Simulation summary

Formula, Space group, Case, Functional, Remark, Result
L11 PdAg, -, "substitutional In impurity at the Pd site (In(Pd)), 1 in 16", r2SCAN, doubtful, electronic density of states near the Fermi level (within about 0.4 eV) 0.415 states/eV per atom
HfTaTi2Se8, "C2/m, no. 12", "atomically thin sheet, 1 layer", HSE06+D3(BJ), doubtful: it includes the strain energy of another functional's geometry, ΔE_f -1.06 eV atom⁻¹
PdNi5, "P-3m1, no. 164", "(10-10) face, 11.0 Å film", r2SCAN, -, net spin moment 0.70 Bohr magnetons per atom
TiFe4Au, "F-43m, no. 216", "neutral Ti-site vacancy (V(Ti)), 24-atom cell", PBEsol+DMFT, -, largest screened d-shell local moment in the paramagnetic phase 1.546 μ_B; largest unscreened (instantaneous) d-shell local moment 2.230 μ_B
SrPdAl3, "I4mm, no. 107", "(100) face, 6.5 Å film", mBEEF, -, theoretical bandgap energy 0.00 eV
SrAuSbTe3, "P2_1/m, no. 11", "(010) face, 11.0 Å film", r2SCAN, -, surface energy γ 0.35 J m-2
LaCrS3, "Pnma, no. 62", "(010) face, 3.8 Å film", HSE06, -, surface energy γ 0.62 J m-2
Cs2AsF5, I4mm, -, HSE06, -, theoretical bandgap energy 6.15 eV
Mg3Zn5S5Te3, "P3m1, no. 156", "substitutional Sb impurity at the S site (Sb(S)) (site 5 of 5), 1 in 15", r2SCAN, -, substitutional energy 2.52 eV
TaC, "P6_3/mmc, no. 194", -, rev-vdW-DF2, -, electronic density of states near the Fermi level (within about 0.4 eV) 0.388 states/eV per atom
Cr2NiB2, "Immm, no. 71", "(100) face, 10.6 Å film", HSE06, -, electronic density of states near the Fermi level (within about 0.2 eV) 0.353 states/eV per atom
AgAuS2, "C2/m, no. 12", -, HISS, -, theoretical bandgap energy 0.93 eV
Cd7ZnSe5Te3, "P3m1, no. 156", "substitutional Bi impurity at the Se site (Bi(Se)) (site 3 of 5), 1 in 15", PET-OMat-S (machine-learned potential), -, substitutional energy 2.13 eV
Sc3Rh2PdGa3, "P31m, no. 157", "neutral antisite Pd on the Sc sublattice (Pd(Sc)), 27-atom cell", optB88-vdW, -, electronic density of states near the Fermi level (within about 0.4 eV) 0.595 states/eV per atom
RhCo2, P4/nmm, "(100) surface, 6.5 Å film", HSE06, -, net spin moment 1.68 Bohr magnetons per atom
Ba2AuSi, "R3m, no. 160", "(11-20) face, 6.7 Å film", r2SCAN+SOC, -, WF 2.40 eV
Mg2RhIn3, "Pmma, no. 51", -, PBEsol, -, electronic density of states near the Fermi level (within about 0.4 eV) 0.341 states/eV per atom
Fr3TeSe, "P3, no. 143", "substitutional Cl impurity at the Se site (Cl(Se)), 1 in 6", r2SCAN, doubtful, substitutional energy -1.11 eV
Mn2Fe3Ni3, "P4mm, no. 99", "substitutional Co impurity at the Ni site (Co(Ni)) (next to 4 Fe, 4 Mn and 4 Ni), 1 in 12", PBEsol, doubtful, electronic density of states near the Fermi level (within about 0.4 eV) 1.088 states/eV per atom; electron spin polarization in an energy window around E_F 31.38 %; total spin magnetic moment of the cell 5.536 μ_B; maximum local spin moment 2.709 μ_B
La3Pt2Zn4, "C2/m, no. 12", -, N12, -, electronic density of states near the Fermi level (within about 0.4 eV) 0.828 states/eV per atom
Ti2Co2Cu2GaIn, "P-4m2, no. 115", -, PBEsol, -, volume 13.3 A^3/atom
Hf2MnRh, "Fm-3m, no. 225", "(110) face, 4.5 Å film", PBEsol+SOC, -, electronic density of states near the Fermi level (within about 0.2 eV) 1.129 states/eV per atom; maximum local spin moment 1.840 μ_B; largest absolute orbital contribution to an atom's magnetic moment 0.017 μ_B
In5As3S3, "Pm, no. 6", "substitutional Zn impurity at the In site (Zn(In)) (next to 4 As), 1 in 15", r2SCAN, -, theoretical largest E_g near the Fermi energy 0.541 eV; theoretical energy separation between the highest filled and lowest empty states 0.000 eV
PbZnSe2, "P6_3mc, no. 186", -, vdW-DF2, -, harmonic mean of the directional hole effective masses 0.725 m_0